Calculated properties

| formula | symmetry | system | theory | remark | result |
|---|---|---|---|---|---|
| V2Se | P4/nmm, #129 | +2.4% [001] uniaxial strain | DFT-LDA | - | electronic density of states near the Fermi level (within about 0.2 eV) 0.868 states/eV per atom |
| Au2Ag6Bi | Immm, #71 | 1.5 GPa | DFT (PBEsol) | doubtful: the k-mesh, or the interpolation on it, may be too coarse | electronic density of states near the Fermi level (within about 0.2 eV) 0.247 states/eV per atom |
| Au2CoSn | P4/mmm, #123 | - | hybrid DFT (HSE06) | doubtful: the run may have ended in a false, metastable or unconverged electronic or spin state | electronic density of states near the Fermi level (within about 0.2 eV) 0.404 states/eV per atom; spin polarization P close to the Fermi level -47.80 %; largest on-site spin moment 2.341 μB |
| MgScPt4Si2 | Amm2, #38 | - | DFT-LDA | - | electronic density of states near the Fermi level (within about 0.2 eV) 0.311 states/eV per atom |
| Cr5Mo2 | I4/mmm, #139 | - | vdW-DF2 | - | electronic density of states near the Fermi level (within about 0.2 eV) 0.874 states/eV per atom |
| Os4Al | I4/m, #87 | in the unit cell of Fe4Al | AM05 | - | electronic density of states near the Fermi level (within about 0.2 eV) 0.661 states/eV per atom |
| Ni3S | C2/m | +1.8% shear strain between [010] and [100] | DFT (PBEsol) | - | electronic density of states near the Fermi level (within about 0.2 eV) 0.949 states/eV per atom; elastic strain energy 0.798 meV atom⁻¹; tangential stress 1.233 GPa |
| Mg3AlSn4 | Pmmm, #47 | - | BEEF-vdW | - | electronic density of states near the Fermi level (within about 0.2 eV) 0.457 states/eV per atom |
| EuPd3B | Pm-3m | - | PBEsol+U | - | electronic density of states near the Fermi level (within about 0.2 eV) 0.800 states/eV per atom; spin polarization P close to the Fermi level 7.21 %; largest on-site spin moment 6.718 μB |
| Ru (elemental ruthenium) | - | +1.5% strain along [11-20], no Poisson relaxation | DFT (r2SCAN) | - | electronic density of states near the Fermi level (within about 0.2 eV) 0.800 states/eV per atom; average Fermi velocity 6.563 10⁵ m/s; elastic strain energy 5.329 meV atom⁻¹; uniaxial tensile stress (negative in compression) 8.599 GPa |
| ordered ZnS0.4Se0.4Te0.2 | P-1, #2 | - | DFT (r2SCAN) | - | electronic density of states near the Fermi level (within about 0.2 eV) 0.092 states/eV per atom |
| Ta6FeAlGa | P-6, #174 | +0.5% [0001] uniaxial strain | DFT (PBEsol) | - | electronic density of states near the Fermi level (within about 0.2 eV) 0.600 states/eV per atom; elastic strain energy 0.142 meV atom⁻¹; uniaxial tensile stress (negative in compression) 0.614 GPa |
| CmSi2 | I41/amd | - | DFT (r2SCAN) | - | electronic density of states near the Fermi level (within about 0.2 eV) 0.506 states/eV per atom; spin polarization P close to the Fermi level -17.79 %; largest on-site spin moment 6.699 μB |
| Zr3Pd5 | P4/mmm | +2.25% uniaxial strain along [110], other dimensions held | DFT (r2SCAN) | - | electronic density of states near the Fermi level (within about 0.2 eV) 0.503 states/eV per atom; elastic strain energy 6.918 meV atom⁻¹; uniaxial tensile stress (negative in compression) 5.503 GPa |
| VFe2Pt2 | C2/m, #12 | -1% [010] uniaxial strain | DFT (PBEsol) | doubtful | electronic density of states near the Fermi level (within about 0.2 eV) 1.018 states/eV per atom; spin polarization P close to the Fermi level -29.22 %; largest on-site spin moment 2.523 μB; elastic strain energy 0.530 meV atom⁻¹; uniaxial tensile stress (negative in compression) -1.332 GPa |
| TaV7 | I4/mmm, #139 | - | HSE12s+SOC | - | electronic density of states near the Fermi level (within about 0.2 eV) 1.365 states/eV per atom |